Computed values

TASK on r²SCAN geometries predicts that Ge (Fd-3m) with In on 0.781% of the Ge sites (3.4×10²⁰ cm⁻³) (periodic array of neutral dopants, at the undoped r2SCAN lattice, no spin-orbit coupling, conduction band edge taken at L) (remark: not checked against measurements) has a band velocity at the Fermi surface normalized to the undoped band's (corrected for the dopant array's band folding) of 0.97, a Fermi-surface spectral weight of the unfolded band of 90 %, a relative In weight in the band's Fermi-surface states of 3.1 % and a band weight on replaced host atom (undoped, at FS) of 0.8 %.

TASK on r²SCAN geometries gives InGaZnO4 (space group R3m) with 6.25% Si substitution on the In sublattice (7.7×10²⁰ cm⁻³) (layered Ga/Zn ordering, periodically repeated neutral impurities, r2SCAN lattice of the pure host crystal, spin-orbit coupling not included) (remark: not checked against measurements) a band velocity at the Fermi surface normalized to the undoped band's (corrected for the dopant array's band folding) of 0.99, a Fermi-surface spectral weight of the unfolded band of 98 %, a relative Si weight in the band's Fermi-surface states of 0.7 % and a band weight on replaced host atom (undoped, at FS) of 1.7 %.

HSE06 on r²SCAN geometries gives F-43m SiGe containing 8.7×10²⁰ cm⁻³ of B_Si defects (3.7% of Si sites) (ordered alloy supercell, periodic charge-neutral doping, pristine r2SCAN lattice constants, SOC not included) (remark: not checked against measurements) a band velocity at the Fermi surface normalized to the undoped band's (corrected for the dopant array's band folding) of 1.01, a Fermi-surface spectral weight of the unfolded band of 99 %, a relative B weight in the band's Fermi-surface states of 2.0 % and a band weight on replaced host atom (undoped, at FS) of 1.5 %.

r2SCAN predicts that As-doped Si3Ge (P-4m2, 3.12% of Ge sites substituted, 3.8×10²⁰ cm⁻³) (ordered alloy supercell, periodic charge-neutral doping, pristine r2SCAN lattice constants, SOC not included) (remark: not checked against measurements) has a band velocity at the Fermi surface normalized to the undoped band's (corrected for the dopant array's band folding) of 1.01, a Fermi-surface spectral weight of the unfolded band of 90 %, a relative As weight in the band's Fermi-surface states of 5.0 % and a band weight on replaced host atom (undoped, at FS) of 1.3 %.

r2SCAN predicts that β-Ga2O3 (C2/m) with Se on 2.78% of the O sites (1.6×10²¹ cm⁻³) (periodic array of neutral dopants, site beside 3 Ga (1 of them tetrahedral), at the undoped r2SCAN lattice, no spin-orbit coupling) (remark: not checked against measurements) has a CB group velocity divided by that of the pristine host, corrected for supercell folding and taken at the level one electron per impurity atom would reach of 1.01, a conduction-band spectral weight after unfolding, at the energy one electron per impurity atom would reach of 94 %, a Se-derived fraction of the conduction band (CB) at the nominal Fermi level for one electron per impurity of 2.0 % and a contribution of the replaced host atom to the conduction band before doping, at the Fermi level for one electron per dopant of 1.5 %.

LAK on r²SCAN geometries gives In2O3 (Ia-3) with Mo on 6.25% of the In sites (1.9×10²¹ cm⁻³) (periodic array of neutral dopants, site beside 6 O, at the undoped r2SCAN lattice, site symmetry -3, no spin-orbit coupling) (remark: not checked against measurements; another form is close in energy, and other methods may prefer it; dopant states pin the Fermi level, so the carrier count is an estimate) a CB group velocity divided by that of the pristine host, corrected for supercell folding and taken at the level one electron per impurity atom would reach of 0.96, a conduction-band spectral weight after unfolding, at the energy one electron per impurity atom would reach of 95 %, a Mo-derived fraction of the conduction band (CB) at the nominal Fermi level for one electron per impurity of 2.5 % and a contribution of the replaced host atom to the conduction band before doping, at the Fermi level for one electron per dopant of 3.5 %.

TASK on r²SCAN geometries gives InGaZnO4 (space group R3m) with 6.25% Tl substitution on the In sublattice (7.7×10²⁰ cm⁻³) (layered Ga/Zn ordering, periodically repeated neutral impurities, r2SCAN lattice of the pure host crystal, spin-orbit coupling not included) (remark: not checked against measurements) a CB group velocity divided by that of the pristine host, corrected for supercell folding and taken at the level one electron per impurity atom would reach of 0.83, a conduction-band spectral weight after unfolding, at the energy one electron per impurity atom would reach of 70 %, a Tl-derived fraction of the conduction band (CB) at the nominal Fermi level for one electron per impurity of 22 % and a contribution of the replaced host atom to the conduction band before doping, at the Fermi level for one electron per dopant of 1.7 %.

TASK on r²SCAN geometries predicts that P-4m2 Si3Ge with 12.5% P substitution on the Ge sublattice (1.5×10²¹ cm⁻³) (ordered alloy supercell, periodic charge-neutral doping, pristine r2SCAN lattice constants, SOC not included) (remark: not checked against measurements) has a band velocity at the Fermi surface normalized to the undoped band's (corrected for the dopant array's band folding) of 0.98, a Fermi-surface spectral weight of the unfolded band of 94 %, a relative P weight in the band's Fermi-surface states of 8.1 % and a band weight on replaced host atom (undoped, at FS) of 4.5 %.

LAK on r²SCAN geometries predicts that InGaZnO4 (R3m) with Sn on 6.25% of the Ga sites (7.7×10²⁰ cm⁻³) (crystal with Ga and Zn in separate layers, periodic array of neutral dopants, at the undoped r2SCAN lattice, no spin-orbit coupling) (remark: not checked against measurements) has a band velocity at the Fermi surface normalized to the undoped band's (corrected for the dopant array's band folding) of 1, a Fermi-surface spectral weight of the unfolded band of 93 %, a relative Sn weight in the band's Fermi-surface states of 4.9 % and a band weight on replaced host atom (undoped, at FS) of 1.0 %.

HSE06 on r²SCAN geometries predicts that SnO2 (P42/mnm) with Zr on 4.17% of the Sn sites (1.1×10²¹ cm⁻³) (periodic array of neutral dopants, at the undoped r2SCAN lattice, no spin-orbit coupling) (remark: not checked against measurements) has a CB group velocity divided by that of the pristine host, corrected for supercell folding and taken at the level one electron per impurity atom would reach of 0.96, a conduction-band spectral weight after unfolding, at the energy one electron per impurity atom would reach of 95 %, a Zr-derived fraction of the conduction band (CB) at the nominal Fermi level for one electron per impurity of 0.3 % and a contribution of the replaced host atom to the conduction band before doping, at the Fermi level for one electron per dopant of 2.3 %.

LAK on r²SCAN geometries gives Sb-doped 3C-SiC (F-43m) with 3.7% of the Si sites substituted (1.8×10²¹ cm⁻³) (regularly spaced neutral dopants, constrained to the pristine r2SCAN cell, no SO coupling) (remark: not checked against measurements) a band velocity at the Fermi surface normalized to the undoped band's (corrected for the dopant array's band folding) of 1, a Fermi-surface spectral weight of the unfolded band of 99 %, a relative Sb weight in the band's Fermi-surface states of 9.3 % and a band weight on replaced host atom (undoped, at FS) of 2.6 %.

LAK on r²SCAN geometries gives InAs:Tl (F-43m, [Tl] = 1.1×10²¹ cm⁻³, 6.25% of the In sublattice) (periodic impurity array (q = 0), undoped r2SCAN+rVV10 latt. params., w/o SOC) (remark: not checked against measurements) a CB group velocity divided by that of the pristine host, corrected for supercell folding and taken at the level one electron per impurity atom would reach of 0.99, a conduction-band spectral weight after unfolding, at the energy one electron per impurity atom would reach of 81 %, a Tl-derived fraction of the conduction band (CB) at the nominal Fermi level for one electron per impurity of 13 % and a contribution of the replaced host atom to the conduction band before doping, at the Fermi level for one electron per dopant of 3.3 %.